DFT results

Formula	Space group	Case	Functional	Calculated E_g (direct) [eV]
Tl2TeCl6	Fm-3m	-	GW (G0W0 from PBE)	3.642
B1 lithium hydride	-	-1% biaxial strain in the (111) plane	GW (G0W0 from PBE)	4.812